Simulation summary

compound, space group, case, method, result
AuCu3Sn4, P2/m, at 1.5 GPa, DFT (PBE), longest Sn bond length in the first coordination shell 2.847 Å; volume change -1.896 %
Ca2SnO4, Pbam, -1.5% uniaxial strain along [001], DFT (PBE), longest Sn bond length in the first coordination shell 2.157 Å; average transverse strain 0.396 %
Ag2PdSn, Pm, -0.5% biaxial strain in the (100) plane, r2SCAN meta-GGA, longest Sn bond length in the first coordination shell 3.162 Å; strain perpendicular to the (100) plane 0.677 %
Sn3Ge3Si4, Imm2, -0.75% uniaxial strain along [010], DFT (PBE), longest Sn bond length in the first coordination shell 2.791 Å; average transverse strain 0.195 %